| Compound | System | Theory | Remark | Result |
|---|---|---|---|---|
| gaseous RhI3 | name: rhodium triiodide | binary-encounter-Bethe (BEB) theory on G0W0 levels//ωB97X-D3(BJ) | not checked against measurements; a ground state's spin is unsure | k$_{ion}$ (Maxwellian electrons, k$_{BT}$ = 2 eV) 1.4e-15 m³/s; k$_{ion}$ (Maxwellian electrons, k$_{BT}$ = 3 eV) 9.5e-15 m³/s; k$_{ion}$ (Maxwellian electrons, k$_{BT}$ = 5 eV) 4.9e-14 m³/s; k$_{ion}$ (Maxwellian electrons, k$_{BT}$ = 10 eV) 2.1e-13 m³/s |
| Al-precovered Rh(111) (11.9 Al per nm²) with adsorbed Al(CH$_3$)$_3$ | simulation cell of 1.01 nm² in the surface plane | rev-vdW-DF2 | an adsorbed state may be short-lived; the search may have missed a lower arrangement of the layer | shortest adsorbate-surface Al-Al bond length 3.05 angstrom; longest Al-C bond length in the adsorbate 2.00 angstrom |
| near-interface V_Ge in a SiO$_2$/Si$_{0.5}$Ge$_{0.5}$(001) stack (Si$_{0.5}$Ge$_{0.5}$ strained to the Si lattice) | 9.1 Å into Si$_{0.5}$Ge$_{0.5}$ from interface no. 2, site having 2 Ge and 2 Si atoms as bonding partners | HISS | one site in one model; shallow levels aren't counted; a nearby site is lower; a lower state of another sort isn't counted | charge state with minimum formation energy at the Si$_{0.5}$Ge$_{0.5}$ VBM 0.00 e; stable charge state at the CBM of Si$_{0.5}$Ge$_{0.5}$ -2 e |
| the gas-phase ligand exchange AlH(CH3)Cl + BH3 → AlH2Cl + BH2CH3 | - | ωB97M-V//ωB97X-D3(BJ) | not checked against measurements | Δ$_r$H(298 K) -6.5 kJ/mol; ΔG$_{rxn}$ (100 °C, 1 bar) -8.4 kJ/mol; ΔG$_{rxn}$ (200 °C, 1 bar) -9.2 kJ/mol; ΔG$_{rxn}$ (300 °C, 1 bar) -10.0 kJ/mol; ΔG$_{rxn}$ (400 °C, 1 bar) -10.9 kJ/mol |